With HSE06-D3(BJ)//r²SCAN+rVV10 with a ωB97M-V cluster correction, we obtain for the reaction O-Si(SiCl3)Cl2* + NH3 → O-SiCl2(NH2)* + SiHCl3 (co-reactant's ligand exchange; following O-H* + Si2Cl6 → O-Si(SiCl3)Cl2* + HCl; the grafted Si is bonded to one O of the surface; SiCl3 = trichlorosilyl) on (101)-oriented alpha-cristobalite SiO2 with a silanol number of 4.9 OH/nm2 (all single silanols) (slab area 1.63 nm² per cell) (remark: not checked against measurements) a reactant adsorption energy (negative if bound) of -0.65 eV, an energy of reaction ΔEr (reactants and products both separated) of -0.59 eV, a ΔE_rxn from separated reactants to products still adsorbed on the surface of -1.17 eV and an E_des of the gas-phase product of 0.58 eV.